Computed values

Compound; Symmetry; Case; Method; Remark; Result
BiRu2AlO6; R3; Ge_Al defect, 1 in 4; PBEsol; -; "density of states within about 0.4 eV of the Fermi energy 0.545 states/eV per atom; spin polarisation of the electronic states near the Fermi level -39.50 %; total magnetic moment per cell 6.954 Bohr magnetons; maximum local spin moment 0.698 Bohr magnetons"
Sn2PtS6; C2/m; -; rev-vdW-DF2; -; electron effective mass m* 0.47 m₀
MgCu2SiS2Te2; Fmm2; -; PBEsol+D3(BJ); -; reciprocal of the direction-averaged inverse hole effective mass 0.427 m₀
La6PSb5; C2/m; Ca_La defect (site 2 of 2), 1 in 18; vdW-DF2; doubtful; density of states within about 0.4 eV of the Fermi energy 0.335 states/eV per atom
Ti4MoC5; R-3m; -; PBEsol; -; "density of states within about 0.4 eV of the Fermi energy 0.269 states/eV per atom; Hill shear modulus 204.3 GPa; modulus of elasticity (Hill average) 495.4 GPa; C11 558.9 GPa; C12 139.4 GPa; C13 164.2 GPa"
LiPdH; P4/mmm; -; PET-MAD-S 1.6 (machine-learned potential); -; formation energy per atom -0.4 eV/atom
Pb2CdO2Cl2; C2/m; sheet, 2 layers; optB88-vdW; -; electron effective mass m* 0.47 m₀
Zr4Pt4SnGeSi2; Pm; -; r²SCAN+rVV10; -; reciprocal of the direction-averaged inverse hole effective mass 0.466 m₀
Zr2NiGe2; C2/m; Pd_Ni defect, 1 in 6; r2SCAN; -; density of states within about 0.4 eV of the Fermi energy 0.489 states/eV per atom
CaZn2AlSi; I-4m2; (100) surface plane, 8.0 Å film; PET-OMAD-S (machine-learned potential); -; E_surf 0.9 J m-2
Ca4Al3Si; Pmm2; As_Si defect, 1 in 4; r2SCAN; -; "cell length a 4.295 angstrom; cell parameter along the b axis 4.420 angstrom; c lattice constant 11.41 angstrom; ⟨dNN⟩ (dopant site, 2-fold coordination) 2.668 angstrom; ΔV_atom/V_atom -0.283 %"
PtCu3; Pm-3m; neutral O interstitial, 32-atom cell, Cu-rich; r2SCAN; -; energy of formation 0.0 eV
CaAuInGa; C2/m; -; HSE06; -; density of states within about 0.2 eV of the Fermi energy 0.258 states/eV per atom
Co4NiCu; P3m1; (11-20) surface plane, 6.1 Å film; EAM (force field); -; E_surf 2.1 J m-2
Pd4PtAg3; Pm; -; r2SCAN; -; "theoretical density 12.46 g/cm³; ⟨dNN⟩ 2.757 angstrom; cell length a 5.606 angstrom; cell parameter along the b axis 2.788 angstrom; c lattice constant 8.491 angstrom; ∠(a, c) of the conventional cell 108.6 °"
Sr3AsBi; Pmmn; -; sX-LDA; -; calculated lowest direct band-gap energy E_dir 0.925 eV